DFT results

At the SevenNet-l3i5 (machine-learned potential) level, tetragonal W4VN5 [I4/m] shows an atomic volume of 10.1 Å³/atom.
At the PBE level, GeScInTe4 [F222] shows a lattice parameter a of 8.397 angstrom, a b of 8.405 angstrom, a c of 12.14 angstrom, a density of 5.758 g cm⁻³ and an avg. NN distance rNN of 2.945 angstrom.